First-principles data

formula; system; functional; remark; result
free-standing (010) slab of polar orthorhombic (Pca21) HfO2 with 3 cation layers; uncapped clean surfaces, c-axis polar; r2SCAN on r2SCAN+rVV10 geometries; "not checked against measurements; it may have no barrier to the lower form; only metastable"; "surface energy (mean of both faces) 2.41 J/m2; energy relative to the bulk monoclinic (P21/c) phase 1383.0 meV per cation; magnitude of the difference between its faces' vacuum levels 0.23 eV"
isolated slab with 16 metal-atom layers built from bulk P21/c Hf0.5Zr0.5O2 in the (-101) orientation; layered order with Hf and Zr each on every other plane, no surface passivation; PBEsol on r2SCAN+rVV10 geometries; not checked against measurements; "surface energy (mean of both faces) 1.42 J/m2; energy relative to the bulk monoclinic (P21/c) phase 193.4 meV per cation; magnitude of the difference between its faces' vacuum levels 0.00 eV"
free-standing (100) slab of polar orthorhombic (Pca21) ZrO2 with 6 cation layers; polar axis ∥ c, biaxial strain ε = -1.5%, uncapped; HSE06 on r2SCAN+rVV10 geometries; not checked against measurements; "surface energy (mean of both faces, relative to the equally strained crystal) 1.39 J/m2; energy relative to the bulk monoclinic (P21/c) phase without strain 442.2 meV per cation; energy of the equally strained crystal that it was cut from relative to the bulk monoclinic (P21/c) phase without strain 81.8 meV per cation; magnitude of the difference between its faces' vacuum levels 0.00 eV"